## amorphous Si<sub>0.74</sub>Ba<sub>0.15</sub>B<sub>0.11</sub>O<sub>1.795</sub>
r²SCAN+rVV10 results
remark: a learned potential made the glass
electronic dielectric constant: 2.36
ε<sub>s</sub>: 5.69

## amorphous Hf<sub>0.84</sub>Lu<sub>0.16</sub>O<sub>x</sub>N<sub>y</sub> (N/(N+O) = 0.5)
r²SCAN+rVV10 results
remark: a learned potential made the glass
electronic dielectric constant: 6.02
ε<sub>s</sub>: 28.6

## amorphous Al<sub>0.52</sub>B<sub>0.48</sub>O<sub>x</sub>N<sub>y</sub> (N/(N+O) = 0.24)
r²SCAN+rVV10 results
remark: a learned potential made the glass
electronic dielectric constant: 2.89
ε<sub>s</sub>: 6.80

## amorphous Ti88Bi12 oxide
r²SCAN+rVV10 results
remark: a learned potential made the glass
electronic dielectric constant: 5.65
ε<sub>s</sub>: 35.2

## amorphous Se<sub>71</sub>Si<sub>29</sub>
r²SCAN+rVV10 results
remark: a learned potential made the glass
electronic dielectric constant: 4.86
ε<sub>s</sub>: 6.24

## amorphous P<sub>13</sub>Se<sub>87</sub>
r²SCAN+rVV10 results
remark: a learned potential made the glass
electronic dielectric constant: 7.93
ε<sub>s</sub>: 12.3

## amorphous Ta<sub>0.73</sub>Hf<sub>0.19</sub>La<sub>0.08</sub>O<sub>2.325</sub>
r²SCAN+rVV10 results
remark: a learned potential made the glass
electronic dielectric constant: 4.26
ε<sub>s</sub>: 18.8

## amorphous Ge<sub>9</sub>Sb<sub>30</sub>Se<sub>61</sub>
r²SCAN+rVV10 results
remark: a learned potential made the glass
electronic dielectric constant: 9.55
ε<sub>s</sub>: 23.2

## amorphous Zn<sub>0.58</sub>Sn<sub>0.42</sub>O<sub>1.42</sub>
r²SCAN+rVV10 results
remark: a learned potential made the glass
electronic dielectric constant: 4.29
ε<sub>s</sub>: 14.7

## amorphous Si<sub>0.66</sub>La<sub>0.34</sub>O<sub>1.83</sub>
r²SCAN+rVV10 results
remark: a learned potential made the glass
electronic dielectric constant: 2.92
ε<sub>s</sub>: 9.82

## amorphous In<sub>0.57</sub>Hf<sub>0.24</sub>Zn<sub>0.12</sub>Ga<sub>0.07</sub>O<sub>1.56</sub>
r²SCAN+rVV10 results
remark: a learned potential made the glass
electronic dielectric constant: 4.37
ε<sub>s</sub>: 18.9

## amorphous As<sub>13</sub>Se<sub>87</sub>
r²SCAN+rVV10 results
remark: a learned potential made the glass
electronic dielectric constant: 7.57
ε<sub>s</sub>: 9.11

## amorphous As<sub>46</sub>Se<sub>54</sub>
r²SCAN+rVV10 results
remark: a learned potential made the glass
electronic dielectric constant: 8.80
ε<sub>s</sub>: 12.4

## amorphous Al12.4Hf12.4Zr10.6O64.6
r²SCAN+rVV10 results
remark: a learned potential made the glass
electronic dielectric constant: 3.99
ε<sub>s</sub>: 18.0

## amorphous Si oxynitride with 42% N
r²SCAN+rVV10 results
remark: a learned potential made the glass; the cells have voids
electronic dielectric constant: 2.89
ε<sub>s</sub>: 5.61

## amorphous Si<sub>0.5</sub>B<sub>0.22</sub>Mg<sub>0.18</sub>Al<sub>0.1</sub>O<sub>x</sub>N<sub>y</sub> (N/(N+O) = 0.2)
r²SCAN+rVV10 results
remark: a learned potential made the glass
electronic dielectric constant: 2.63
ε<sub>s</sub>: 6.09